Relaxed structures from a DFT study of an Al vacancy near the interface of SiO2 on the polar faces of Al0.25Ga0.75N

They can include metastable forms and reference structures, such as a clean host or a free molecule. Learned potentials proposed many of the starting structures, and made any amorphous part.

A periodic cell (Al19Ga59H6N75O73Si33, charge +1, net moment 2 μB), relaxed in r2SCAN:
265
Lattice="11.4786 0 0 -0.4415 11.4701 0 0.8757 -0.6175 24.9292" pbc="T T T"
N 2.292 8.829 0.438
N 8.484 7.163 0.48
N 4.617 11.057 0.567
N 9.391 4.145 0.677
N 6.235 4.884 0.739
N 3.285 5.713 0.719
N 0.15 6.439 0.7
N 5.418 7.923 0.666
N 1.024 3.384 0.83
N 10.739 9.556 0.823
N 7.776 10.315 0.834
N 1.872 0.416 0.853
N 10.365 1.124 0.919
N 7.215 1.896 0.86
N 4.128 2.688 0.941
Ga 8.023 5.397 1.243
Ga 1.91 7.027 1.24
Ga 10.276 7.708 1.207
Ga 4.095 9.294 1.183
Al 1.035 10.067 1.24
Ga 6.784 0.075 1.332
Ga 3.737 0.839 1.289
Ga 11.143 4.685 1.314
Ga 7.212 8.507 1.29
Al 0.583 1.649 1.444
Ga 9.004 2.38 1.393
Ga 2.776 3.961 1.403
Al 5.018 6.169 1.355
Al 9.475 10.848 1.423
Ga 5.903 3.162 1.491
N 8.028 5.443 3.241
N 10.259 7.722 3.191
N 7.152 8.48 3.248
N 4.109 9.223 3.189
N 1.082 9.987 3.164
N 6.769 0.083 3.29
N 3.718 0.846 3.273
N 0.618 1.641 3.313
N 8.965 2.396 3.343
N 2.796 3.988 3.342
N 11.161 4.676 3.266
N 5.003 6.218 3.259
N 1.959 7.014 3.272
N 9.437 10.789 3.302
N 5.9 3.201 3.409
Ga 0.148 6.478 3.819
Al 5.417 7.985 3.849
Al 2.377 8.778 3.808
Ga 10.774 9.497 3.842
Ga 1.941 0.323 3.856
Ga 10.316 1.117 3.918
Ga 4.113 2.645 3.932
Ga 1.023 3.43 3.932
Ga 9.383 4.199 3.91
Al 6.311 4.971 3.911
Al 3.256 5.745 3.852
Ga 8.504 7.218 3.879
Ga 7.654 10.269 3.902
Ga 4.57 11.016 3.898
Ga 7.201 1.866 3.956
N 3.422 5.574 5.746
N 2.472 9.024 5.709
N 1.932 0.339 5.813
N 6.329 4.963 5.816
N 11.362 6.359 5.758
N 8.496 7.242 5.845
N 5.41 8.02 5.775
N 10.763 9.507 5.804
N 10.312 1.103 5.86
N 7.181 1.832 5.898
N 4.111 2.63 5.88
N 0.989 3.427 5.875
N 9.421 4.188 5.867
N 7.617 10.305 5.869
N 4.608 11.013 5.875
Ga 9.419 10.778 6.449
Al 6.769 0.087 6.484
Ga 3.696 0.823 6.479
Ga 0.604 1.605 6.475
Ga 8.964 2.372 6.457
Ga 5.892 3.177 6.489
Ga 2.761 3.908 6.482
Al 11.154 4.615 6.477
Ga 8.081 5.453 6.518
Ga 5.055 6.259 6.539
Ga 10.252 7.776 6.479
Ga 7.168 8.511 6.5
Al 4.197 9.269 6.476
Ga 1.01 10.05 6.476
N 6.759 0.094 8.383
N 3.671 0.864 8.437
N 0.648 1.559 8.419
N 8.973 2.364 8.377
N 5.864 3.215 8.447
N 2.809 3.883 8.402
N 11.174 4.631 8.351
N 10.267 7.767 8.422
N 4.182 9.216 8.373
N 1.056 10.084 8.425
N 9.439 10.752 8.389
N 8.037 5.432 8.474
N 5.07 6.237 8.515
N 7.125 8.474 8.466
N 1.907 6.917 8.778
Ga 0.068 6.425 8.927
Ga 2.385 8.781 8.939
Ga 10.307 1.086 8.987
Ga 7.204 1.894 9.034
Al 4.123 2.647 8.959
Ga 9.399 4.139 9.031
Ga 7.659 10.274 9.016
Ga 4.564 11.035 9.049
Al 1.958 0.357 9.067
Ga 1.035 3.364 9.055
Ga 3.318 5.614 9.075
Ga 8.496 7.232 9.115
Ga 10.777 9.533 9.106
Al 6.327 4.932 9.152
Al 5.42 7.999 9.183
N 4.091 2.715 10.794
N 10.305 1.108 10.889
N 9.431 4.088 10.94
N 0.124 6.478 10.915
N 2.38 8.732 10.88
N 7.699 10.283 10.931
N 1.995 0.385 11.011
N 7.26 1.907 10.982
N 1 3.295 10.993
Al 1.908 6.954 10.951
N 4.543 11.02 11.033
N 6.325 4.922 11.109
N 3.236 5.681 11.064
N 8.528 7.241 11.05
N 10.834 9.577 11.106
N 5.344 8.073 11.165
Ga 6.8 0.107 11.537
Ga 3.81 0.993 11.534
Ga 11.196 4.631 11.525
Al 0.556 1.524 11.575
Al 9.021 2.352 11.572
Ga 5.826 3.073 11.597
Ga 1.196 10.051 11.631
Ga 9.432 10.828 11.573
Ga 2.756 3.881 11.684
Ga 8.161 5.402 11.667
Ga 10.314 7.749 11.743
Ga 7.213 8.538 11.705
Al 3.949 9.34 11.695
Ga 4.98 6.206 11.836
O 5.089 1.973 13.046
O 2.674 9.785 13.135
O 11.725 0.941 13.191
H 2.753 3.713 13.203
O 6.962 -0.068 13.304
O 9.326 2.131 13.262
O 11.421 5.141 13.251
H 10.495 7.847 13.271
O 8.735 5.28 13.371
O 7.548 8.909 13.467
O 5.025 6.041 13.657
O 9.102 11.033 13.746
Si 10.311 1.079 13.977
Si 7.514 10.402 14.059
Si 10.111 5.253 14.194
O 3.308 7.722 14.621
Si 5.237 2.284 14.656
Si 3.02 9.3 14.703
O 6.415 3.428 14.757
O 4.408 10.077 14.912
Si 4.157 6.377 14.976
O 3.766 2.735 15.153
O 10.212 4.005 15.202
O 3.01 5.246 15.242
O 10.134 6.566 15.174
O 10.647 1.462 15.508
O 5.654 1.037 15.581
O 6.936 10.472 15.578
O 1.189 3.232 15.687
Si 2.719 3.763 15.831
O 1.907 9.562 15.842
O 7.787 5.605 15.871
Si 5.392 10.931 15.871
Si 11.105 2.953 16.021
Si 7.147 4.094 16.056
O 5.054 6.606 16.346
Si 8.972 6.687 16.287
O 8.663 8.282 16.51
O 8.17 3.034 16.724
O 10.937 9.679 16.652
O 5.947 4.292 17.131
Si 0.98 9.409 17.181
O 3.003 3.801 17.397
Si 9.489 9.41 17.356
O 4.893 10.579 17.357
O 10.648 3.084 17.577
O 8.623 10.757 17.631
Si 5.603 5.783 17.669
O 9.489 6.191 17.74
O 1.077 7.945 17.915
Si 9.088 2.982 18.073
O 1.447 10.547 18.258
O 6.94 6.3 18.479
O 4.409 5.648 18.739
Si 3.146 4.628 18.757
Si 5.38 -0.437 18.91
O 8.901 1.603 18.868
Si 8.445 5.794 18.92
O 9.889 8.922 18.853
Si 8.483 0.054 18.961
O 1.84 5.557 18.971
O 4.487 0.908 19.113
O 8.592 4.181 19.06
O 6.907 -0.04 19.166
Si 1.39 7.079 19.277
Si 1.692 -0.356 19.78
O 3.397 3.452 19.823
O 4.461 9.745 19.793
O 2.1 1.197 19.975
O 2.611 7.834 20.018
Si 3.586 1.871 20.079
Si 9.96 9.851 20.193
O 11.198 10.879 20.202
O 8.913 6.508 20.285
O 11.587 6.896 20.274
O 8.663 10.794 20.271
Si 3.279 9.127 20.719
O 2.161 10.291 20.832
Si 10.197 7.133 21.055
O 10.049 8.724 21.33
O 4.345 1.905 21.503
O 5.793 -0.255 22.062
O 3.65 8.672 22.244
Si 5.252 1.156 22.582
O 10.114 6.454 22.562
O 6.152 8.629 23.139
O 5.343 4.167 23.239
O 1.553 7.306 23.229
O 11.482 4.26 23.284
O 2.747 4.694 23.342
O 6.451 1.925 23.369
O 10.187 1.903 23.376
O 8.78 4.103 23.373
O 7.396 6.24 23.378
O 1.545 0.875 23.48
O 4.678 6.598 23.525
Si 2.695 8.375 23.536
Ga 6.02 10.368 23.497
O 8.205 -0.569 23.558
O 8.729 8.315 23.566
O 10.339 10.337 23.612
O 4.134 0.639 23.722
Ga 7.02 3.706 23.713
Ga 1.183 5.568 23.66
Si 8.954 6.728 23.663
O 1.992 9.853 23.683
Si 10.204 3.449 23.786
Si 4.199 5.067 23.837
Si 6.15 7.227 23.814
Ga 11.279 0.583 23.86
Si 2.715 -0.057 24.017
Si 8.864 9.846 23.986
H 1.928 2.752 24.734
H 11.549 9.037 24.732
H 8.051 1.254 24.763
H 5.105 2.114 24.857

A periodic cell (Al19Ga59H6N75O73Si33, charge +1, net moment 2 μB), relaxed in r2SCAN:
265
Lattice="11.4786 0 0 -0.4415 11.4701 0 0.8757 -0.6175 24.9292" pbc="T T T"
N 2.277 8.871 0.446
N 8.461 7.199 0.483
N 4.6 11.097 0.587
N 9.373 4.185 0.712
N 0.131 6.483 0.736
N 5.393 7.943 0.704
N 6.201 4.928 0.78
N 3.256 5.755 0.762
N 10.731 9.6 0.823
N 7.76 10.344 0.834
N 1.86 0.452 0.862
N 10.351 1.163 0.929
N 7.197 1.935 0.872
N 1.018 3.434 0.886
N 4.096 2.74 0.986
Ga 10.246 7.759 1.185
Ga 4.077 9.333 1.216
Ga 6.771 0.11 1.343
Ga 3.722 0.88 1.312
Ga 11.124 4.725 1.333
Ga 7.993 5.435 1.26
Ga 1.899 7.084 1.27
Ga 7.187 8.54 1.3
Al 1.03 10.104 1.266
Ga 8.986 2.412 1.408
Al 4.975 6.202 1.422
Al 9.459 10.885 1.423
Al 0.572 1.684 1.456
Ga 5.883 3.196 1.515
Ga 2.764 4.024 1.491
N 10.218 7.774 3.188
N 4.098 9.256 3.2
N 1.072 10.025 3.173
N 6.763 0.116 3.296
N 3.71 0.887 3.291
N 0.608 1.68 3.322
N 11.145 4.728 3.321
N 7.993 5.474 3.262
N 1.921 7.068 3.302
N 7.13 8.508 3.255
N 9.423 10.825 3.3
N 8.957 2.433 3.357
N 5.888 3.232 3.432
N 2.786 4.062 3.441
N 4.931 6.243 3.35
Ga 0.114 6.548 3.715
Ga 10.773 9.547 3.836
Ga 1.935 0.352 3.878
Ga 10.309 1.148 3.921
Ga 9.352 4.235 3.926
Al 6.272 5.003 3.948
Ga 8.471 7.249 3.883
Al 5.393 8.023 3.875
Al 2.371 8.838 3.926
Ga 7.643 10.299 3.906
Ga 4.56 11.044 3.919
Ga 7.191 1.894 3.969
Ga 4.106 2.677 3.962
Ga 1.013 3.453 3.957
Al 3.171 5.829 4.01
N 2.488 8.985 5.739
N 1.926 0.389 5.821
N 6.277 5 5.849
N 8.498 7.248 5.84
N 5.419 8.042 5.789
N 10.785 9.51 5.786
N 10.316 1.119 5.862
N 7.196 1.865 5.91
N 4.116 2.661 5.902
N 0.99 3.452 5.889
N 9.428 4.226 5.88
N 7.634 10.321 5.869
N 4.651 11.062 5.881
N 3.115 5.82 6.06
Ga 10.245 7.792 6.434
Al 4.145 9.303 6.419
Ga 1.101 10.025 6.412
Ga 9.438 10.784 6.44
Al 6.789 0.109 6.489
Ga 3.706 0.826 6.47
Ga 0.61 1.604 6.483
Ga 8.973 2.384 6.467
Ga 5.896 3.194 6.512
Ga 2.767 3.887 6.522
Al 11.15 4.57 6.511
Ga 8.056 5.471 6.528
Ga 7.164 8.534 6.501
Ga 5.014 6.31 6.587
N 1.947 6.376 6.722
N 2.048 6.761 8.099
N 11.208 4.626 8.349
N 4.237 9.204 8.345
N 6.797 0.088 8.387
N 3.7 0.847 8.431
N 0.671 1.543 8.424
N 9.004 2.36 8.384
N 2.838 3.849 8.436
N 10.335 7.729 8.361
N 1.098 10.048 8.393
N 9.47 10.737 8.374
N 5.891 3.203 8.465
N 8.066 5.419 8.476
N 7.176 8.459 8.464
N 5.115 6.222 8.553
Ga 2.433 8.699 8.769
Ga 0.172 6.419 8.89
Al 1.989 0.322 9.041
Ga 10.333 1.069 8.986
Ga 7.235 1.881 9.044
Al 4.155 2.615 8.969
Ga 9.428 4.134 9.039
Ga 7.693 10.263 9.01
Ga 4.593 11.012 9.023
Ga 1.065 3.333 9.078
Ga 3.368 5.586 9.082
Ga 8.549 7.212 9.101
Ga 10.821 9.516 9.053
Al 6.365 4.915 9.166
Al 5.466 7.992 9.169
N 2.4 8.605 10.738
N 4.121 2.682 10.802
N 0.217 6.446 10.803
N 10.331 1.077 10.885
N 9.47 4.065 10.94
N 7.733 10.255 10.925
N 2.024 0.338 10.991
N 7.288 1.878 10.989
N 1.024 3.259 11.01
N 3.24 5.673 11.038
N 8.585 7.209 11.035
N 10.861 9.536 11.046
N 4.564 10.978 11.012
N 6.358 4.89 11.116
N 5.386 8.039 11.146
Al 1.917 6.907 11.227
Ga 6.825 0.071 11.532
Ga 3.838 0.95 11.521
Ga 11.235 4.636 11.518
Ga 1.223 9.982 11.522
Al 0.581 1.479 11.577
Al 9.054 2.326 11.574
Ga 5.856 3.038 11.611
Al 3.968 9.277 11.608
Ga 9.47 10.791 11.554
Ga 2.783 3.835 11.684
Ga 8.201 5.375 11.674
Ga 10.381 7.705 11.714
Ga 7.261 8.507 11.692
Ga 5.027 6.18 11.818
O 5.108 1.928 13.044
O 2.668 9.643 13.034
O 11.736 0.881 13.185
H 2.83 3.749 13.2
O 11.444 5.173 13.232
H 10.641 7.808 13.22
O 6.974 -0.114 13.297
O 9.344 2.084 13.261
O 8.752 5.239 13.376
O 7.565 8.862 13.458
O 5.029 5.996 13.633
O 9.108 10.987 13.762
Si 10.324 1.03 13.979
Si 7.519 10.354 14.058
Si 10.144 5.231 14.184
O 3.322 7.675 14.59
Si 3.006 9.248 14.644
Si 5.248 2.248 14.654
O 6.419 3.398 14.746
O 4.355 10.089 14.853
Si 4.173 6.332 14.961
O 3.774 2.695 15.147
O 10.225 3.975 15.186
O 3.023 5.208 15.23
O 10.144 6.539 15.17
O 10.663 1.427 15.504
O 5.67 1.003 15.578
O 6.897 10.398 15.563
O 1.198 3.196 15.67
Si 2.725 3.725 15.819
O 1.884 9.505 15.777
Si 5.362 10.889 15.844
O 7.786 5.581 15.864
Si 11.111 2.926 16.006
Si 7.155 4.068 16.044
O 5.066 6.576 16.326
Si 8.978 6.658 16.271
O 8.657 8.253 16.488
O 10.934 9.645 16.625
O 8.176 3.009 16.711
O 5.95 4.262 17.118
Si 0.98 9.378 17.14
Si 9.486 9.38 17.327
O 4.841 10.534 17.325
O 3.004 3.771 17.385
O 10.655 3.054 17.566
O 8.63 10.737 17.593
Si 5.608 5.752 17.655
O 9.49 6.172 17.73
O 1.081 7.926 17.899
Si 9.095 2.958 18.059
O 1.458 10.528 18.204
O 6.94 6.269 18.474
Si 3.141 4.606 18.739
O 4.405 5.625 18.717
O 8.893 1.577 18.849
O 9.877 8.893 18.827
Si 5.364 -0.466 18.876
Si 8.477 0.028 18.921
Si 8.45 5.77 18.909
O 8.602 4.157 19.049
O 1.833 5.535 18.951
O 6.9 -0.083 19.101
O 4.495 0.892 19.094
Si 1.389 7.058 19.263
Si 1.688 -0.379 19.728
O 3.388 3.433 19.808
O 4.452 9.733 19.789
O 2.107 1.168 19.944
O 2.619 7.799 20.003
Si 3.588 1.852 20.059
O 11.185 10.871 20.131
Si 9.953 9.835 20.156
O 8.649 10.768 20.237
O 8.916 6.49 20.275
O 11.588 6.883 20.269
Si 3.266 9.104 20.703
O 2.128 10.251 20.791
Si 10.193 7.128 21.044
O 10.054 8.723 21.308
O 4.343 1.903 21.485
O 5.763 -0.241 22.092
O 3.628 8.663 22.235
Si 5.244 1.187 22.592
O 10.09 6.47 22.561
O 6.122 8.655 23.193
O 5.301 4.168 23.294
O 11.462 4.303 23.323
O 1.52 7.352 23.261
O 10.168 1.945 23.403
O 6.454 1.955 23.366
O 8.755 4.143 23.422
O 2.717 4.724 23.386
O 7.371 6.271 23.396
O 1.531 0.921 23.505
Si 2.681 8.414 23.542
Ga 6.001 10.399 23.528
O 8.188 -0.539 23.563
O 4.657 6.613 23.555
O 8.721 8.347 23.555
O 10.323 10.375 23.614
O 4.119 0.711 23.744
Ga 6.992 3.736 23.744
Ga 1.163 5.613 23.687
Si 8.932 6.758 23.661
O 2.008 9.906 23.665
Si 10.183 3.488 23.817
Ga 11.264 0.62 23.871
Si 4.171 5.091 23.883
Si 6.124 7.247 23.854
Si 2.709 -0.01 24.03
Si 8.848 9.876 23.985
H 11.548 9.085 24.731
H 8.03 1.296 24.775
H 1.949 2.821 24.79
H 5.031 2.185 24.899

A periodic cell (Al19Ga59H6N75O73Si33, charge +2, net moment 1 μB), relaxed in r2SCAN:
265
Lattice="11.4786 0 0 -0.4415 11.4701 0 0.8757 -0.6175 24.9292" pbc="T T T"
N 2.308 8.83 0.415
N 8.516 7.186 0.494
N 4.627 11.071 0.56
N 9.421 4.163 0.683
N 3.324 5.711 0.728
N 0.184 6.435 0.693
N 5.431 7.943 0.661
N 1.873 0.409 0.845
N 7.23 1.924 0.833
N 1.046 3.381 0.833
N 6.29 4.963 0.776
N 10.747 9.561 0.831
N 7.783 10.331 0.83
N 10.37 1.126 0.914
N 4.148 2.693 0.885
Ga 1.934 7.031 1.248
Ga 10.316 7.713 1.224
Ga 4.101 9.313 1.194
Ga 6.798 0.102 1.335
Ga 3.74 0.849 1.287
Ga 11.178 4.688 1.335
Ga 8.091 5.428 1.309
Ga 7.233 8.528 1.31
Al 1.045 10.062 1.254
Al 0.589 1.649 1.45
Ga 9.022 2.394 1.403
Ga 5.919 3.194 1.449
Ga 2.796 3.953 1.414
Al 5.033 6.21 1.402
Al 9.484 10.854 1.435
N 10.283 7.728 3.196
N 4.126 9.235 3.186
N 1.101 9.992 3.166
N 6.783 0.101 3.282
N 3.732 0.861 3.259
N 0.631 1.646 3.312
N 8.983 2.409 3.342
N 2.818 3.994 3.339
N 11.186 4.684 3.275
N 8.058 5.457 3.267
N 5.021 6.236 3.28
N 1.982 7.021 3.27
N 7.168 8.491 3.255
N 9.451 10.797 3.306
N 5.915 3.223 3.371
Ga 0.171 6.485 3.838
Al 2.395 8.787 3.819
Ga 1.956 0.332 3.865
Ga 10.33 1.125 3.931
Ga 4.137 2.656 3.936
Ga 1.044 3.431 3.945
Ga 9.411 4.205 3.935
Al 6.331 4.981 3.926
Al 3.272 5.751 3.869
Ga 8.529 7.237 3.904
Al 5.435 8.003 3.872
Ga 10.79 9.506 3.856
Ga 7.667 10.287 3.915
Ga 4.584 11.034 3.902
Ga 7.213 1.887 3.955
N 2.49 9.035 5.714
N 1.948 0.348 5.814
N 6.345 4.97 5.82
N 3.438 5.578 5.755
N 11.38 6.367 5.767
N 5.426 8.031 5.785
N 10.78 9.516 5.808
N 10.327 1.112 5.865
N 7.195 1.845 5.891
N 4.13 2.64 5.876
N 1.007 3.434 5.879
N 9.44 4.196 5.879
N 8.513 7.254 5.856
N 7.631 10.317 5.872
N 4.622 11.025 5.871
Al 6.783 0.1 6.492
Ga 3.711 0.834 6.488
Ga 0.619 1.613 6.489
Ga 8.978 2.38 6.47
Ga 5.908 3.186 6.503
Ga 2.778 3.914 6.497
Al 11.174 4.624 6.495
Ga 8.098 5.462 6.533
Ga 10.272 7.785 6.497
Ga 7.186 8.523 6.516
Al 4.213 9.282 6.488
Ga 1.026 10.06 6.489
Ga 9.435 10.787 6.461
Ga 5.071 6.267 6.553
N 6.772 0.103 8.385
N 3.684 0.875 8.438
N 0.662 1.566 8.427
N 8.985 2.371 8.385
N 2.822 3.894 8.413
N 11.191 4.64 8.361
N 10.284 7.774 8.428
N 4.197 9.227 8.379
N 1.072 10.092 8.433
N 9.453 10.758 8.393
N 5.877 3.221 8.453
N 8.052 5.438 8.481
N 5.083 6.243 8.523
N 7.141 8.481 8.474
N 1.928 6.928 8.671
Ga 2.399 8.781 8.937
Ga 10.32 1.091 8.998
Ga 7.218 1.9 9.047
Al 4.136 2.656 8.969
Ga 9.417 4.146 9.045
Ga 0.084 6.435 8.956
Ga 7.673 10.282 9.026
Al 1.973 0.365 9.08
Ga 1.046 3.371 9.074
Ga 3.324 5.633 9.084
Ga 8.516 7.238 9.128
Ga 10.79 9.539 9.118
Ga 4.577 11.046 9.057
Al 6.342 4.938 9.161
Al 5.436 8.007 9.188
N 4.101 2.719 10.8
N 10.315 1.11 10.897
N 0.15 6.476 10.904
N 2.383 8.707 10.873
N 7.711 10.286 10.938
N 2.01 0.387 11.021
N 7.267 1.908 10.992
N 1.008 3.295 11.011
N 9.444 4.091 10.95
N 4.549 11.021 11.035
N 6.334 4.923 11.114
N 3.237 5.693 11.065
Al 1.906 6.949 11.092
N 8.546 7.24 11.06
N 10.844 9.577 11.109
N 5.355 8.073 11.165
Ga 6.81 0.106 11.545
Ga 11.207 4.642 11.547
Ga 3.824 0.999 11.557
Al 0.564 1.522 11.591
Al 9.032 2.355 11.583
Ga 5.834 3.073 11.606
Ga 1.2 10.053 11.634
Ga 9.445 10.829 11.585
Ga 2.766 3.877 11.687
Ga 8.173 5.403 11.679
Ga 7.229 8.537 11.708
Al 3.96 9.337 11.684
Ga 4.999 6.208 11.838
Ga 10.332 7.747 11.767
O 5.072 1.952 13.046
O 2.653 9.765 13.112
O 11.722 0.92 13.199
H 2.795 3.753 13.207
O 6.955 -0.076 13.312
O 9.327 2.117 13.271
O 11.409 5.146 13.273
H 10.536 7.844 13.285
O 8.718 5.266 13.387
O 7.542 8.899 13.471
O 5.022 6.029 13.655
O 9.095 11.02 13.755
Si 10.308 1.064 13.988
Si 7.506 10.391 14.063
Si 10.098 5.241 14.21
O 3.288 7.7 14.598
Si 5.211 2.26 14.661
Si 2.99 9.275 14.682
O 6.389 3.401 14.767
O 4.376 10.058 14.888
Si 4.147 6.361 14.971
O 3.738 2.713 15.153
O 10.176 3.987 15.213
O 3.001 5.231 15.231
O 10.109 6.548 15.196
O 10.639 1.446 15.519
O 5.62 1.01 15.585
O 6.908 10.447 15.576
O 1.164 3.229 15.679
Si 2.694 3.751 15.818
O 1.859 9.53 15.803
O 7.758 5.577 15.89
Si 5.363 10.902 15.852
Si 11.082 2.945 16.024
Si 7.121 4.065 16.067
O 5.035 6.594 16.347
Si 8.94 6.662 16.296
O 8.601 8.254 16.509
O 10.879 9.638 16.629
O 8.14 3.004 16.739
O 5.918 4.273 17.14
Si 0.926 9.367 17.135
Si 9.432 9.383 17.34
O 4.851 10.531 17.334
O 2.973 3.8 17.388
O 10.63 3.074 17.584
O 8.58 10.739 17.62
Si 5.584 5.768 17.669
O 9.46 6.185 17.758
O 1.041 7.908 17.876
Si 9.073 2.965 18.078
O 1.391 10.493 18.223
O 6.914 6.277 18.501
Si 3.117 4.633 18.74
O 4.384 5.644 18.739
O 9.828 8.893 18.841
Si 5.333 -0.424 18.861
Si 8.436 0.049 18.94
O 8.899 1.584 18.876
Si 8.422 5.77 18.931
O 4.419 0.915 19.034
O 1.817 5.56 18.98
O 6.851 0.007 19.12
O 8.571 4.159 19.07
Si 1.362 7.083 19.255
Si 1.609 -0.377 19.72
O 1.978 1.194 19.82
O 3.351 3.446 19.807
O 4.428 9.8 19.816
Si 3.458 1.85 19.96
O 2.572 7.867 19.996
Si 9.884 9.831 20.171
O 11.127 10.854 20.173
O 8.896 6.462 20.316
O 11.567 6.922 20.264
O 8.58 10.763 20.256
Si 3.226 9.16 20.699
O 2.109 10.333 20.805
Si 10.178 7.135 21.043
O 9.979 8.718 21.324
O 4.099 1.765 21.446
O 5.894 -0.227 22.036
O 3.616 8.723 22.238
Si 5.069 1.068 22.464
O 10.158 6.49 22.576
O 6.285 1.955 23.142
O 6.108 8.623 23.117
O 1.602 7.247 23.198
O 5.418 4.02 23.333
O 8.894 4.181 23.332
O 11.56 4.218 23.277
O 10.167 1.91 23.401
O 2.811 4.614 23.353
O 7.426 6.209 23.404
O 1.526 0.871 23.479
O 4.777 6.482 23.463
Si 2.668 8.379 23.524
Ga 6.012 10.361 23.526
O 8.192 -0.568 23.556
O 8.665 8.31 23.576
O 10.326 10.328 23.594
O 4.106 0.499 23.669
Ga 1.249 5.525 23.663
Si 9.021 6.749 23.688
O 1.894 9.816 23.686
Si 10.266 3.454 23.8
Ga 7.161 4.201 23.768
Si 6.161 7.242 23.826
Ga 11.259 0.576 23.86
Si 4.246 4.997 23.87
Si 2.654 -0.104 24.019
Si 8.855 9.848 23.986
H 8.121 1.279 24.737
H 1.944 2.752 24.736
H 11.558 9.043 24.741
H 5.1 2.127 24.801
